First-principles data

crystal	space group	case	functional	remark	result
MoSi2-type AlCr2	-	-	PBEsol+DMFT	-	largest long-lived d-shell local moment in the paramagnetic state 0.261 μ_B; largest instantaneous d-shell moment m_inst 1.951 μ_B; quasiparticle mass renormalisation 1.334
rhombohedral CuPdPt2Sc4	R-3m, rhombohedral	-	PET-OMat-S (machine-learned potential)	-	bulk modulus 116 GPa
BTe	Fmm2	+3.38% shear strain between [010] and [100]	HSE	-	calculated E_gap 1.98 eV
trigonal C2Cr3N4Nb3	P3m1, trigonal	-	HSE	-	net magnetic moment μ 0.59 μB/atom
AsNS2Cl6	Immm	-	rev-vdW-DF2	doubtful	reciprocal of the direction-averaged inverse hole effective mass 1.232 m_0
KTaF6	P42/mcm	-	GGA-PBEsol	-	V/N 17.1 A^3/atom
monoclinic La8S3Sb2SeY2	C2/m, monoclinic	-	SG4	doubtful: it includes the strain energy of another functional's geometry	E_form -1.13 eV/atom
MnPb4	Fmmm	+2% biaxial strain in the (001) plane, other dimensions held	r²SCAN	not the ground state	maximum site-projected spin moment 3.992 μ_B; strain energy 6.805 meV per atom; ⟨σ∥⟩ (tension positive) 1.898 GPa